When a (112̄0) slab of hexagonal titanium monosulphide (TiS) in P6₃/mmc, #194 (8.0 Å slab) is calculated with mBEEF, the density of states within about 0.2 eV of the Fermi energy is 0.732 states/eV per atom.
When the (101̄0) rhombohedral MgVN₂ surface in R3̄m, #166 (5.0 Å slab) is calculated with mBEEF, the density of states within about 0.2 eV of the Fermi energy is 0.169 states/eV per atom, the electron spin polarization in an energy window around E_F is 29.28 % and the largest local magnetic moment (spin contribution) is 1.388 μB.
When the (112̄0) hexagonal V₂IrC surface in P6₃/mmc, #194 (4.2 Å slab) is calculated with vdW-DF-C09, the density of states within about 0.2 eV of the Fermi energy is 0.947 states/eV per atom.
When a (10-10) film of Mg3Ir2PdIn3 (about 13 Å thick (on the ordered crystal's own axes), with Ga for the outermost In) is calculated with r²SCAN, the density of states within about 0.2 eV of the Fermi energy is 0.364 states/eV per atom.
When the (010) orthorhombic MgMnZn₆ surface in Amm2, #38 (8.3 Å slab) is calculated with AM05, the density of states within about 0.2 eV of the Fermi energy is 0.525 states/eV per atom, the electron spin polarization in an energy window around E_F is -14.39 % and the largest local magnetic moment (spin contribution) is 2.661 μB.
We ran GGA-PBEsol on the (100) monoclinic TiAgIn surface in C2/m, #12 (21.4 Å slab) and found that its density of states within about 0.2 eV of the Fermi energy is 0.792 states/eV per atom, its electron spin polarization in an energy window around E_F is 0.43 % and its largest local magnetic moment (spin contribution) is 0.709 μB.
We ran HISS on the (112̄0) rhombohedral Mo₂AlC surface in R3m, #160 (7.5 Å slab) and found that its density of states within about 0.2 eV of the Fermi energy is 0.452 states/eV per atom.
We ran r²SCAN on orthorhombic Fe₂CoNi in Pmmm, #47 and found that its density of states within about 0.2 eV of the Fermi energy is 0.795 states/eV per atom, its average electron speed at the Fermi level is 3.591 10⁵ m/s, its electron spin polarization in an energy window around E_F is -67.45 % and its largest local magnetic moment (spin contribution) is 2.804 μB.
We ran GGA-PBEsol on a slab cut parallel to the (101̄0) plane of Hf₂ZnC (~8 Å thick, indexed on the ordered crystal's axes) and found that its density of states within about 0.2 eV of the Fermi energy is 0.691 states/eV per atom.
We ran GGA-PBEsol on tetragonal Cu₅Al₄ in I4/mmm, #139 and found that its density of states within about 0.2 eV of the Fermi energy is 0.322 states/eV per atom, its G_Hill is 38.79 GPa, its isotropic Young's modulus in the Voigt–Reuss–Hill (VRH) scheme is 105.8 GPa, its C11 is 165.9 GPa, its C12 is 118.8 GPa and its C13 is 101.1 GPa.
We ran HSE on the (100) tetragonal VRu₄Ge₃ surface in I4/mmm, #139 (8.4 Å slab) and found that its density of states within about 0.2 eV of the Fermi energy is 0.241 states/eV per atom and its largest local magnetic moment (spin contribution) is 0.801 μB.
When the (101) surface of Y3ScAg2 in P4/mmm (10.2 Å film) is calculated with r2SCAN+D3(BJ)-ATM, the density of states within about 0.2 eV of the Fermi energy is 1.054 states/eV per atom.
We ran r²SCAN on the (100) tetragonal Sc₂ZrGa₂ surface in P4/mbm, #127 (11.4 Å slab) and found that its density of states within about 0.2 eV of the Fermi energy is 1.129 states/eV per atom.
When a two-dimensional crystal of monoclinic MoVS₄ in Cm, #8 (thickness 1 layer) is calculated with HSE06+D3(BJ), the density of states within about 0.2 eV of the Fermi energy is 0.298 states/eV per atom.
When the (101) surface of Sc3Ru2Co in P4/mmm (11.9 Å film) is calculated with vdW-DF3-opt1, the density of states within about 0.2 eV of the Fermi energy is 0.954 states/eV per atom.
When the (112̄0) rhombohedral FeCo₃Ni₃ surface in R3m, #160 (6.1 Å slab) is calculated with r²SCAN, the density of states within about 0.2 eV of the Fermi energy is 0.818 states/eV per atom, the electron spin polarization in an energy window around E_F is -68.65 % and the largest local magnetic moment (spin contribution) is 3.236 μB.